Computed values

Task: estimate the DFT-PBEsol result for ordered In0.25Ga0.75P0.5As0.5 (P1).
Answer: volume 22.6 Å3/atom